[DFT (PBEsol)] ScGe2NbO8 in I-4, neutral niobium-on-germanium antisite (site 1 of 2), 24-atom supercell (remark: doubtful): net spin moment of the cell = 1 μB, largest spin moment on one atom = 0.360 μB
[revPBE] GaYO3 in R-3c: hole mass (harmonic mean over directions) = 1.308 m_e
[PBE+D3(BJ)] Al5Cu3Ag2(010) surface in C2/m, 8.3-Å-thick slab (remark: doubtful: it includes the strain energy of another functional's geometry): surface energy = 1.63 J/m²
[DFT (PBEsol)] ordered In0.4Ga0.6As in Cm: lowest optical phonon at the zone centre (negative if imaginary) = 47.80 cm⁻¹
[PET-MAD-S 1.6 (machine-learned potential)] B27-titanium monoboride(010) surface, 4.6-Å-thick slab: surface energy = 3.29 J/m²
[r2SCAN meta-GGA] V2AlC MAX phase in P63/mmc, (10-10) surface, 10.0 Å film: work function = 3.91 eV
[DFT (PBE)] B20 nickel monosilicide: density of states within about 0.4 eV of the Fermi level = 0.381 states/eV per atom
[B3LYP] Sn2ZrPb3O9 in Cm: calculated band gap = 4.72 eV
[DFT (PBEsol)] monoclinic InGaO3 in C2/m, (100) surface, 6.3 Å film: surface energy = 0.48 J/m²
[r2SCAN meta-GGA] Al4AgCo in R-3m, gallium substitutional on cobalt, 1 out of 4: density of states within about 0.4 eV of the Fermi level = 0.424 states/eV per atom
[DFT (PBE)] SnHfSO3 in Cm (remark: doubtful: the cell and its end members may not have kept one structure): energy of mixing from HfSnO4 and HfSnS4 in the P-421m structure = 107.0 meV/atom
[AM05] Ti2Na2AgKO6 in C2 (remark: doubtful: the cell and its end members may not have kept one structure): energy of mixing from KNaTiO3 and AgNaTiO3 in the C2/c structure = 3.700 meV/atom
[DFT (PBEsol)] CuScS2(11-20) surface in P3m1, 5.6-Å-thick slab: electron affinity = 4.04 eV
[DFT (PBEsol)] GaLiGe(11-20) surface in P6_3mc, 10.5-Å-thick slab (remark: doubtful): density of states within about 0.2 eV of the Fermi level = 0.121 states/eV per atom
[PBE+D3(BJ)] SnHfS2Se2 in Pm, ultrathin sheet, 1L nanosheet: formation energy = -0.83 eV per atom
[DFT (PBEsol)] YRu3B2 in P6/mmm, neutral Ru-on-Y antisite, 36-atom cell: mean outward shift of the defect site's first shell of neighbours = -0.062 Å, largest shift of a host atom = 0.146 Å
[DFT (PBEsol)] CoRuGeSi in P2_1: magnetic moment = 0.22 μB per atom
[DFT (PBEsol)] Cu2Pt(010) surface in P2_1/m, 5.4-Å-thick slab: surface energy = 2.08 J/m²
[SCAN] GeSi3C3Sn in P3m1, antimony substitutional on germanium, 1 out of 4 (remark: doubtful: it includes the strain energy of another functional's geometry): substitution energy = 1.65 eV
[DFT (PBEsol)] V2FeMnLi2O8 in C2/m, neutral oxygen vacancy (next to 1 Fe, 1 Li and 1 V), 42-atom supercell, elemental reference states: formation energy = 5.29 eV
[rev-vdW-DF2] 2H-WSSe in P6_3mc, ultrathin sheet, 1L nanosheet: hole mass (harmonic mean over directions) = 0.475 m_e
[HSE06@PBE] Sn3HfS8 in P-3m1, ultrathin sheet, 1L nanosheet: electron affinity = 5.54 eV
[optB88-vdW] La2NbCrGe6 in P-3m1 (remark: doubtful: it includes the strain energy of another functional's geometry): energy of mixing from LaCrGe3 and LaNbGe3 in the P63/mmc structure = 13.21 meV/atom
[WC] InScYN3, film with its surfaces parallel to the (010) planes, thickness: approx. 7 Å, indexing: ordered cell: ionization energy = 3.82 eV